Computed values

We ran r2SCAN on HSE06 geometries on the Pd<sub>Ti</sub> defect in rutile titanium(IV) oxide [P4<sub>2</sub>/mnm, no. 136] (charge -2, spin 1, about D2h symmetry, nucleus: Ti with 6 O at 1.86 to 2.01 Å, 2.93 Å from the atom with the most spin, mean of 2 alike) (remark: hardly checked against measurements for such a metal; the orbital term is left out, and may be large; in a test radical the isotropic part was over 25% off the all-electron value) and found that its dipolar hyperfine constant T for ⁴⁷Ti (A∥ = a<sub>iso</sub> + 2T) is 0.15 MHz.